Task: estimate the rev-vdW-DF2 result for SiS2 in Pa-3.
Answer: reflectance at 589 nm 42.94 %, refractive index at 589 nm 3.875, extinction coefficient at 589 nm 1.843, refractive index at 193 nm 2.094 and extinction coefficient at 193 nm 2.752

Q: What does PET-MAD-S 1.6 (machine-learned potential) give for CGaNNb in P-6m2, #187?
A: The energy of formation is -0.27 eV/atom.